Computed values

Ge(100) slab with F surface coverage of 15.6 atoms per square nanometre, built from the bare p(2×2) surface with buckled dimers, surface unit cell of 1.28 nm²
functional: r²SCAN+rVV10
remark: a rebuilt layer, which a real surface needn't reach; from a provisional projection
ICOHP_avg,before of retained Ge–Ge back bonds for surface Ge that ends up bonded to 2 added F: -4.97 eV
average back-bond ICOHP to Ge after surface modification (unbroken bonds, surface Ge with 2 added F): -5.54 eV